Simulation summary

Within r2SCAN, Sr2RhZn2 (space group C2/m) is found to have an absorptive part of the interband relative permittivity at 3 eV of 7.2 and an absorptive part of the interband relative permittivity at 5 eV of 2.8.
La2Ni2Sn3 (space group Cmcm) was studied in r2SCAN, where its absorptive part of the interband relative permittivity at 0.5 eV equals 37, its absorptive part of the interband relative permittivity at 0.75 eV equals 35, its absorptive part of the interband relative permittivity at 1 eV equals 27, its absorptive part of the interband relative permittivity at 1.25 eV equals 25, its absorptive part of the interband relative permittivity at 1.5 eV equals 24 and its absorptive part of the interband relative permittivity at 2 eV equals 17.
HfNbSi2P2 (space group P4mm) was studied in r2SCAN, where its absorptive part of the interband relative permittivity at 0.5 eV equals 30, its absorptive part of the interband relative permittivity at 0.75 eV equals 17, its absorptive part of the interband relative permittivity at 1 eV equals 17, its absorptive part of the interband relative permittivity at 1.25 eV equals 15, its absorptive part of the interband relative permittivity at 1.5 eV equals 14 and its absorptive part of the interband relative permittivity at 2 eV equals 13.
LaIrBr (space group P-3m1) was studied in r²SCAN+rVV10, where its absorptive part of the interband relative permittivity at 3 eV equals 14 and its absorptive part of the interband relative permittivity at 5 eV equals 6.1.
Within r2SCAN, LaNiRhGa2 (space group P4/nmm) is found to have an absorptive part of the interband relative permittivity at 3 eV of 9.4 and an absorptive part of the interband relative permittivity at 5 eV of 6.0.
Within r2SCAN, Pd3Cu4Au2 (space group C2/m) is found to have an absorptive part of the interband relative permittivity at 0.5 eV of 48, an absorptive part of the interband relative permittivity at 0.75 eV of 42, an absorptive part of the interband relative permittivity at 1 eV of 30, an absorptive part of the interband relative permittivity at 1.25 eV of 25, an absorptive part of the interband relative permittivity at 1.5 eV of 22 and an absorptive part of the interband relative permittivity at 2 eV of 16.
PrPtSn (space group P-62m) was studied in r2SCAN, where its absorptive part of the interband relative permittivity at 3 eV equals 20 and its absorptive part of the interband relative permittivity at 5 eV equals 9.0.
YAu2Zn (space group R-3m) was studied in r2SCAN, where its absorptive part of the interband relative permittivity at 3 eV equals 7.1 and its absorptive part of the interband relative permittivity at 5 eV equals 7.5.